Calculated properties

Crystal; System; Method; Remark; out-of-plane polar displacement of cations relative to anions in cation layer 13 [Å]; out-of-plane polar displacement of cations relative to anions in cation layer 14 [Å]; out-of-plane polar displacement of cations relative to anions in cation layer 15 [Å]; out-of-plane polar displacement of cations relative to anions in cation layer 16 [Å]; out-of-plane polar displacement of cations relative to anions in cation layer 17 [Å]
t-PbZr0.5Ti0.5O3(001) (space group P4mm) between Co-terminated CoAl(001) electrodes in short circuit; 17 cation planes thick, ending in (Zr,Ti)O2, ordered alloy, CsCl-type CoAl strained to fit the film, abrupt single-domain model, planes counted from the interface that the polarization points away from; r2SCAN+rVV10; not checked against measurements; 0.32; 0.42; 0.32; 0.41; 0.28